Calculated properties

r²SCAN with a full core hole predicts that an O atom (neighbours Ga at 1.89 Å (which has 4 O), Ga at 2.04 Å (5 O), Zn at 2.08 Å (4 O), Zn at 2.16 Å (4 O); 3.71 Å from the defect) at an O vacancy (charge +2; the missing O was bonded to 1 Ga and 2 Zn; nearest metals Zn at 2.3 Å, Zn at 3.0 Å, Ga at 3.4 Å, Zn at 3.5 Å and Ga at 3.6 Å) in amorphous InGaZnO4 (1 eV broadening, energy scale calibrated to ZnO's measured peak) (remark: such values missed their lab check; a learned potential made the glass; includes a lasting rearrangement of the glass) has an onset of the O K-edge absorption (where the cross-section reaches 0.25 Mb) of 532.45 eV, a centroid of the O K-edge absorption (over 528 to 548 eV) of 538.42 eV, a peak energy of the O K-edge absorption (1st of 3 peaks) of 534.8 eV, a peak energy of the O K-edge absorption (2nd of 3 peaks) of 537.3 eV and a peak energy of the O K-edge absorption (3rd of 3 peaks) of 541.2 eV.